Simulation summary

Crystal & System & Method & Remark & Result \\
\hline
one Na atom on free-standing intact monolayer h-BN under 4% biaxial tension & at the transition state for passing through & r2SCAN+rVV10 & - & distance from the sheet's mid-plane 0.12 Å; Bader charge of Na 0.82 e; atomic moment of sodium by Hirshfeld analysis 0.11 Bohr magnetons; total magnetisation 1 Bohr magnetons; closest Na–N distance 2.04 Å; closest Na–B distance 2.19 Å \\
Ru(0001) slab with H adatoms in threefold fcc sites at full monolayer coverage & C atom (in C5H9N2, which has no bond to the surface; bonded to H and 2 N) of reacted 1,3-dimethylimidazol-2-ylidene (turned into C5H9N2 (with H from the slab, with no bond to the surface)), coverage 0.99 per nm² & r2SCAN on r2SCAN+rVV10 geometries & other products may be lower; a charge-transfer final state, so the main line may lie higher & final-state Bader charge of C, including the core-hole charge -0.29 e; ΔN$_{Bader}$ of the adsorbate (core-hole state minus ground state, overestimates charge transfer) 0.99 \\
Mo at the coincidence interface of Ru(0001) with bcc Ta(110) & one solute atom per 0.76 nm², matched at 6:5 surface cells, rotated by 19.5°, Ta strained by 0.2% and -1.8% & r²SCAN & this method missed its lab check; an idealized interface, with no sites tried inside the Ta; the conductor would break within itself first & Rice-Wang strengthening energy per solute atom (positive = strengthening, negative = embrittling), solute remaining on the Ru surface -0.26 eV; ΔW$_{sep}$ per unit area, solute staying with the Ru slab on separation -0.05 J m⁻² \\
OH/H-terminated Ge(100)-(2×1) (one of each per dimer, all OH on the same side of the dimer row) & band of the Ge-O stretch of O bonded to Ge and Si (mixed with the Si-O stretch of O bonded to Ge and Si; one mode per cell) at the reacting site after the step O-H* + SiMe3(NMe2) → O-SiMe3* + HNMe2, 1.3 nm² cell & GGA-PBEsol & not checked against measurements; the product may have lower forms & per-cell infrared absorption intensity for light polarized normal to the surface 1.9 km/mol \\
adsorbed CH$_{3}$O on the (0001) surface of cobalt & 0.85 nm² cell & rev-vdW-DF2 & not checked against measurements & adlayer formation energy per adsorbate at 1.2 nm⁻², from CH$_{4}$(g), H$_{2}$O(g) and H$_{2}$(g) 0.34 eV; adlayer formation energy per adsorbate at 2.4 nm⁻², from CH$_{4}$(g), H$_{2}$O(g) and H$_{2}$(g) 0.41 eV; adlayer formation energy per adsorbate at 3.5 nm⁻², from CH$_{4}$(g), H$_{2}$O(g) and H$_{2}$(g) 0.43 eV; adlayer formation energy per adsorbate at 4.7 nm⁻², from CH$_{4}$(g), H$_{2}$O(g) and H$_{2}$(g) 0.48 eV; adlayer formation energy per adsorbate at 5.9 nm⁻², from CH$_{4}$(g), H$_{2}$O(g) and H$_{2}$(g) 0.53 eV; adlayer formation energy per adsorbate at 7.1 nm⁻², from CH$_{4}$(g), H$_{2}$O(g) and H$_{2}$(g) 0.57 eV \\
the gas-phase ion-pair formation e⁻ + ZrEtCl3 → ZrEtCl2⁺ + Cl⁻ + e⁻ & - & ωB97M-V//ωB97X-D3(BJ) & not checked against measurements & 0 K thermochemical threshold energy 8.26 eV \\
isolated Ru adatom on Ir(111) covered with 0.25 ML of S & - & r2SCAN+rVV10 & this method missed its lab check on metal adatoms; functionals disagree on its spin; the added element's arrangement is assumed & E$_{b}$ of the adatom relative to the free atom (negative = bound) -4.660 eV \\
a single Ti adatom on monolayer MoS2 & - & GGA-PBEsol & the same calculation in r2SCAN+rVV10 missed its lab check on barriers; the adatom is metastable, as it's lower once it enters or rearranges the surface; it may sink or react before it hops; assumes that the spin changes freely along the path; functionals disagree on its spin & lowest-barrier direction's hop activation energy 0.764 eV \\
a free-standing (100) film of 8 cation layers cut from tetragonal (P42/nmc) HfO2 & indexed on a 3.6 × 3.6 × 5.2 Å cell, with 4 H2O taken up on each face per 37 Å² cell & r2SCAN+rVV10 & not checked against measurements; it may have no barrier to the lower form; some molecules are loosely bound and turn easily; sensitive to the arrangement of H; only metastable & out-of-plane distance between metal-ion layers 1 and 2, numbered from the termination with the higher vacuum level 1.588 Å; out-of-plane distance between metal-ion layers 2 and 3, numbered from the termination with the higher vacuum level 1.923 Å; out-of-plane distance between metal-ion layers 3 and 4, numbered from the termination with the higher vacuum level 1.719 Å; out-of-plane distance between metal-ion layers 4 and 5, numbered from the termination with the higher vacuum level 1.854 Å; out-of-plane distance between metal-ion layers 5 and 6, numbered from the termination with the higher vacuum level 1.684 Å; out-of-plane distance between metal-ion layers 6 and 7, numbered from the termination with the higher vacuum level 1.989 Å \\
gas-phase electron-impact dissociative ionization RuH$_{2}$F + e⁻ → RuH$_{2}$⁺ (rearranged) + F + 2e⁻ & - & r2SCAN-D4//ωB97X-D3(BJ) & not checked against measurements; a species has a lower, rearranged form & 0 K thermochemical threshold energy 12.04 eV \\
O-vacancy defect near the interface of an amorphous HfO$_{2}$ film on amorphous InGa$_{3}$Zn$_{2}$O$_{8}$ & 2.0 Å into the amorphous HfO2 from interface 1, at a site bonded to 3 Hf + 1 Zn & HISS & one site in one model; one charge is only metastable; includes a wider rearrangement of the stack; a charge may be bound only by the small cell; a lower structure may be missing; the same calculation in HSE06 missed its lab check & defect level (+2/+1) above E$_{V}$ of a-InGa$_{3}$Zn$_{2}$O$_{8}$ 5.98 eV \\
amorphous InGaZnO$_{4}$ with a low mass density of 5.24 g cm⁻³ & O atom (bonded to 1 In and 2 Ga at 1.86 to 2.17 Å), defect-free, quenched sample 6 & r²SCAN & such values missed their lab check; a learned potential made the glass & C_Q (e²qQ/h) of ¹⁷O 4.68 MHz; η$_{Q}$ 0.32 \\